DFT results

[RPBE ΔSCF on r2SCAN+rVV10 geometries] clean Mo(110) surface, surface Mo atom (bonded to H and 10 Mo, and to C and Hf of the adsorbate; 0.2 Å above the adsorbate-free surface's top heavy atom) beside reacted Hf(MeCp)2Me(OMe) (rearranged), 0.65 nm⁻² coverage (remark: its lab check passed, but had no case like this; other products may be lower): binding energy of the Mo 3d5/2 photoemission line (zero at the Fermi level, calibrated using one measured line) = 227.75 eV, Mo 3d5/2 chemical shift referenced to the substrate's own Mo 3d5/2 line = -0.14 eV